Crystal	Symmetry	Functional	Computed band gap [eV]
CaSiSr	No. 62	LAK	0.83
Cl6RaSr2	No. 71	DFT-HSE06	6.53
Ar2F6PTl	No. 127	DFT-HSE06	7.23
Fe3Na2O5	No. 164	PBE+U	0.00
AlAs2K2Na	No. 72	GW (G0W0 from r²SCAN)	2.32
Fe3Ge2Mn	No. 38	DFT-r2SCAN	0.00
AsBeNaO4	No. 9	DFT-HSE06	6.25
ClGeN	No. 31	r²SCAN+D4	3.00